Calculated properties

crystal; space group; theory; remark; result
Y3NTe3; P21/c; DFT-HSE06; -; calculated energy gap 1.79 eV
Sc2Mn4Zn3C3; C2/c; DFT-r2SCAN; -; "V_zz at the Sc nucleus -1.12 ×10²¹ V/m²; (V_xx − V_yy)/V_zz at the Sc site 0.51; magnitude of the Sc quadrupole coupling constant 5.97 MHz; position of the highest-frequency peak in the scandium NQR spectrum 1.24 MHz"
Ni(UO2)2(AsO4)2·12H2O; P-1; r2SCAN+U+rVV10; -; "magnitude of m_s(Ni) with SOC 1.74 μB; total spin moment M_spin with spin–orbit coupling (SOC) 2.00 μB per formula unit"
Ta4Ru intermetallic; I4/m; DFT-r2SCAN; -; "interband contribution to ε_2 at 0.5 eV 100; interband contribution to ε_2 at 0.75 eV 63; interband contribution to ε_2 at 1 eV 47; interband contribution to ε_2 at 1.25 eV 37; interband contribution to ε_2 at 1.5 eV 31; interband contribution to ε_2 at 2 eV 24"
barium sulfide (BaS3); P-421m; r2SCAN+rVV10; -; "bulk modulus divided by modulus of rigidity 1.60; longitudinal wave speed c_L 4.42 km s⁻¹; transverse acoustic velocity 2.58 km s⁻¹; mean acoustic wave velocity 2.86 km s⁻¹; characteristic Debye temperature Θ 293 K; κ_ph,min 0.63 W m⁻¹ K⁻¹"
(N2H6)(BF4)2; P-1; r2SCAN+rVV10; -; "magnitude of the N quadrupole coupling constant 4.11 MHz; position of the highest-frequency peak in the nitrogen NQR spectrum 3.13 MHz"
sodium thallium uranium bromide (NaTlUBr6); P-31c; r2SCAN+U; -; "electron effective mass m_n* (density of states) 14 m_0; conduction band effective density of states N_c at 300 K 1.3e+21 cm⁻³; CB1–CB2 separation within the CBM spin channel 0.00 eV; spin splitting between the conduction band edges 1.01 eV; hole effective mass 2.1 m_0; m_dh* 1.3 m_0"
TlB3O5; C2/c; DFT-r2SCAN; -; B_0 69 GPa
Fe3Cr2Si3O12; Cc; r2SCAN+U; -; "bulk modulus divided by modulus of rigidity 2.18; longitudinal wave speed c_L 7.74 km s⁻¹; transverse acoustic velocity 4.13 km s⁻¹; mean acoustic wave velocity 4.61 km s⁻¹; characteristic Debye temperature Θ 637 K; κ_ph,min 1.9 W m⁻¹ K⁻¹"
NbCl4F; P-1; r2SCAN+rVV10; -; "mean Nb Bader volume 10.3 Å^3; mean Cl Bader volume 31.1 Å^3; mean F Bader volume 13.3 Å^3"
zinc manganese tantalum oxide (Zn2MnTa2O8); C2/c; r2SCAN+U; -; ΔE to next VB (same spin) 0.15 eV
Ti5Co intermetallic; P63/mmc; DFT-r2SCAN; -; calculated energy gap 0.00 eV
C10H12ClNO; P-1; r2SCAN+rVV10; -; "electron effective mass m_n* (density of states) 2.5 m_0; conduction band effective density of states N_c at 300 K 9.8e+19 cm⁻³; energy of the next conduction band above the lowest one 0.16 eV; hole effective mass 3.5 m_0; m_dh* 5.1 m_0; effective density of states in the valence band at 300 K 2.9e+20 cm⁻³"
yttrium tin telluride (YSnTe3); C2/m; r2SCAN+rVV10; metallic, and in good metals electrons carry most of the heat; "bulk modulus divided by modulus of rigidity 3.24; longitudinal wave speed c_L 2.98 km s⁻¹; transverse acoustic velocity 1.39 km s⁻¹; mean acoustic wave velocity 1.57 km s⁻¹; characteristic Debye temperature Θ 145 K; κ_ph,min 0.31 W m⁻¹ K⁻¹"
rubidium actinium plutonium telluride (Rb4Ac3PuTe8); R-3m; r2SCAN+rVV10; -; calculated energy gap 0.90 eV
Hf2Pd3 intermetallic; Cmcm; DFT-r2SCAN; -; density of states at the Fermi level with spin-orbit coupling 0.45 per eV per atom
Mn2Fe(PO4)3; C2/c; r2SCAN+U shifted to the HSE06 gap; -; "refractive index along c* at a wavelength of 589 nm 2.07; index of refraction along b at a wavelength of 589 nm 2.09; index of refraction along a at a wavelength of 589 nm 2.24"
calcium copper germanide (CaCuGe); P-6m2; DFT-r2SCAN; -; "interband contribution to ε_2 at 3 eV 9.2; interband contribution to ε_2 at 5 eV 6.8"
Mn5SiC; Cmcm; DFT-r2SCAN; -; "lightness (L*) 77; CIELAB red-green coordinate a* 0.00; CIE b* 2; colour coordinate C* (CIELAB) 2"
Ag3PS3; R3c; r2SCAN+SOC; -; "VB spin splitting 0.00 meV; conduction-band spin splitting Δ_c 0.00 meV; linear spin-splitting coefficient of the conduction band 0.06 eV Å"
hafnium palladium telluride (Hf2Pd9Te); P4/mmm; DFT-r2SCAN; -; "lightness (L*) 79; CIELAB red-green coordinate a* -3; CIE b* -3; colour coordinate C* (CIELAB) 4"
hafnium titanium telluride (Hf2TiTe6); C2/m; DFT-HSE06; -; calculated band gap with SOC 0.00 eV
ordered AlAs0.5P0.5; I-42d; DFT-r2SCAN; -; "bulk modulus divided by modulus of rigidity 1.72; longitudinal wave speed c_L 6.94 km s⁻¹; transverse acoustic velocity 3.97 km s⁻¹; mean acoustic wave velocity 4.41 km s⁻¹; characteristic Debye temperature Θ 471 K; κ_ph,min 1.1 W m⁻¹ K⁻¹"
lanthanum titanium tantalum oxide (LaTiTaO6); C2; DFT-r2SCAN; -; "first-neighbor distance r(Ti–O) 1.88 Å; first-neighbor distance r(Ta–O) 1.92 Å; first-neighbor distance r(La–O) 2.42 Å"
Ce3Sn intermetallic; Pm-3m; DFT-r2SCAN; -; net magnetization 1.25 μB per atom
yttrium titanium platinum germanide (Y2TiPt3Ge4); P-4m2; DFT-r2SCAN; -; "mean Y Bader volume 15.7 Å^3; mean Ti Bader volume 11.2 Å^3; mean Pt Bader volume 24.4 Å^3; mean Ge Bader volume 17.5 Å^3"
NiCu5Ga2; P4/mmm; DFT-r2SCAN; -; "avg. Bader charge (Ni) -0.21 e; avg. Bader charge (Cu) -0.07 e; avg. Bader charge (Ga) 0.29 e"
Rb2OsOCl5; I4mm; DFT-HSE06; -; calculated E_g^dir 1.68 eV
SrMgPdSn2 intermetallic; P4/nmm; DFT-r2SCAN; -; "position of the reflectivity dip 410 nm; reflectance at the dip 38 %"
barium cadmium fluoride (BaCdF4); Cmc21; r2SCAN shifted to the HSE06 gap; -; "direct absorption onset at α = 1 μm⁻¹ 6.86 eV; calculated absorption threshold measured from the band-gap energy 0.91 eV; direct absorption onset at α = 10 μm⁻¹ 7.43 eV; direct-transition absorption coefficient α(589 nm) 0.00 per μm; limiting efficiency of a 0.5-micrometre-thick solar cell based on the direct absorption spectrum 0.0 %"
BiNbO4; C2/c; DFT-r2SCAN; -; "electron effective mass m_n* (density of states) 2.4 m_0; conduction band effective density of states N_c at 300 K 9.4e+19 cm⁻³; energy of the next conduction band above the lowest one 0.67 eV; hole effective mass 1.3 m_0; m_dh* 3.4 m_0; effective density of states in the valence band at 300 K 1.6e+20 cm⁻³"
sodium calcium gallium antimonide (Na3Ca3GaSb4); P63mc; r2SCAN+rVV10; -; "per-atom electron population of the occupied Ga(4s) states 1.1; band center ε_4s − E_VBM of occupied Ga states -7.42 eV; per-atom electron population of the occupied Ga(4p) states 2.3; per-atom electron population of the occupied Sb(5s) states 1.7; band center ε_5s − E_VBM of occupied Sb states -8.89 eV; per-atom electron population of the occupied Sb(5p) states 4.5"